Simulation summary

We ran CHGNet 0.3.0 (machine-learned potential) on tetragonal NiW (P4/mmm) (-0.8% biaxial strain in the (001) plane) (remark: without LO-TO splitting) and found that its highest optical phonon frequency at Γ is 184 1/cm. We ran PBE+U on rhombohedral AlGa6In3Gd (R-3c) and found that its ΔH_f is -0.02 eV per atom. We ran DFT-PBEsol on perovskite FeTiO3 (Pnma) and found that its net spin moment is 0.80 μB per atom. When tetragonal ordered RbBr0.5I0.5 (P4/mmm) is calculated with PET-MAD-S 1.6 (machine-learned potential), the ΔH_f is -1.95 eV per atom. When trigonal MgGeNAs (P3m1) is calculated with DFT-PBEsol, the Debye temperature from elastic wave velocities is 357.1 K. We ran DFT (r2SCAN) on hexagonal Ni2Sc2N3I3 (P-6m2) (remark: doubtful: it includes the strain energy of another functional's geometry) and found that its ΔH_f is -0.14 eV per atom. We ran DFT-PBE on rhombohedral Sc3YO6 (R3) and found that its electron effective mass m* is 1.66 m0. We ran DFT (LDA) on BaAu2PAs (I4mm) and found that its volume is 21.1 Å^3/atom.